Calculated properties

r2SCAN+rVV10 gives the etch step (*CH2)(*O)2SiF + HF(g) + H2O(g) → (*CH2)(*O)SiF2 + *OH + H2O(g) (HF breaking the Si-O back bond, with H2O as the proton's relay; CH2 in place of one of the site's O neighbours) on low-cristobalite SiO2(101) carrying 4.9 single silanol (≡Si–OH) sites per nm² (simulation cell of 1.63 nm²) an E_HOMO − E_vac of the slab before reaction of -8.19 eV, a position of the slab's lowest empty level prior to reaction, with the vacuum level set to zero of -1.49 eV and a transition-state shift in the cell's outward dipole moment, referenced to the surface before the step of 0.32 e Å.